crystal & symmetry & system & theory & remark & result & experiment \\
\hline
ScInN$_{2}$ & I4$_{1}$/amd & (001) biaxial strain, ε = +0.75% & PBEsol on HSE06 bands + spin-orbit coupling & doubtful & Tr(μ$_{h}$)/3 at T = 300 K 91.34 cm² V⁻¹ s⁻¹; 300 K average hole mobility in the plane of the applied strain 135.3 cm² V⁻¹ s⁻¹; hole mobility perpendicular to the strained plane at 300 K 3.324 cm² V⁻¹ s⁻¹ & - \\
InMnVH$_{6}$ & P312 & - & r²SCAN & doubtful: the cell isn't fully relaxed & shear modulus (VRH average) 16.09 GPa; Hill Young's modulus E$_{H}$ 40.95 GPa; elastic modulus C$_{11}$ 58.33 GPa; elastic modulus C$_{12}$ 17.82 GPa; elastic modulus C$_{13}$ 19.05 GPa; elastic modulus C$_{33}$ 43.67 GPa & - \\
CaO$_{2}$ & C2/c & - & RPA@r²SCAN & - & enthalpy of formation -2.21 eV/atom & CaO2 (I4/mmm): formation enthalpy -157.5 kcal/mol \\
Sc$_{3}$RbCu$_{2}$O$_{6}$ & C2/m & - & WC & - & CBM effective mass 0.64 mₑ & - \\
fluorite-type PtAl$_{2}$ & Fm$\bar{3}$m & uniaxial strain ε = -3.6% along [001] & HSE12s & - & DOS within ~0.2 eV of E$_{F}$ 0.337 states/eV per atom; average v$_{F}$ 11.49 10⁵ m/s; E(ε) − E(0) 10.76 meV per atom; uniaxial stress (tension positive) -5.048 GPa & - \\
Zr$_{2}$CoSi$_{2}$ & Immm & - & PBEsol & - & wavenumber of the lowest-lying optical phonon at the Brillouin zone centre (negative if imaginary) 156.2 1/cm & - \\
Sr$_{2}$SH$_{2}$ & I4/mmm & - & HSE06 & - & calculated band-gap energy 3.62 eV & - \\
Pt$_{4}$AuCu & P4/mmm & - & PET-MAD-S 1.6 (machine-learned potential) & - & cell volume per atom 15.1 Å³ per atom & - \\